Formula  Space group  Functional  Result
Ba₃BiO₅  P2₁/c, #14  HSE06  calculated least direct gap 1.55 eV; calculated band gap with spin-orbit coupling 0.75 eV
copper chromate (CuCrO₄)  P1̄, #2  r2SCAN+U+rVV10  formation energy -1.30 eV/atom
AlAs₃Ir₃Pt₂RbZr₃  R3m, #160  r2SCAN  density 10.01 g/cm³; energy above competing phases 123 meV/atom; cohesive energy 5.71 eV/atom; states at Fermi level 0.29 per eV per atom
AlGeNdO₆Sr  R3, #146  r2SCAN  volume 10.8 Å³/atom
C₄RhY₃(112) surface  Immm, #71  r2SCAN+rVV10  surface energy 1.38 J/m2
thallium uranate (Tl₂UO₄)  I4/mmm, #139  HSE06  calculated band gap 3.06 eV
Ba₂KO₅V  I4/mcm, #140  HSE06  calculated band gap 2.96 eV
CaSSeSr  R3m, #160  the study of doping limits (r2SCAN, against HSE06's band edges)  p-type doping limit above the valence-band top -0.39 eV; n-type doping limit below the conduction-band bottom -1.25 eV; higher doping limit -0.39 eV
Li13W15N28  P-3  r2SCAN  magnetic moment 0.00 μB/atom
CoSbSe  Pmn2₁, #31  r2SCAN+D3  magnetic moment 0.00 μB/atom
PPt₅Sn(001) surface  P4/mmm, #123  RPBE  adsorption energy of O by RPBE 0.29 eV; adsorption energy of OH by RPBE -0.37 eV; adsorption energy of O less that of OH by RPBE 0.66 eV
CN₂Ta₆  P312, #149  PBEsol  volume 13.2 Å³/atom